cubic ZnAl2Te4 (zinc aluminum telluride) (Fd-3m) / GGA-PBEsol / energy relative to the P-42m structure: 23.45 meV/atom